Simulation summary

Calculations on a surface Al atom (bonded to 3 O, and to N of the adsorbate; 0.3 Å above the adsorbate-free surface's top heavy atom; one of 3 alike) beside intact adsorbed W(NtBu)2(NMe2)2 on bare α-Al2O3(0001) (coverage 0.73 per nm²) with HSE06 ΔSCF on r2SCAN+rVV10 geometries (remark: its lab check passed, but had no case like this; its calibration, in a metal, may not carry over) yield an Al 2p3/2 BE (vs. E_vac of the adsorbate-free surface, one-point calibration to experiment) of 78.13 eV.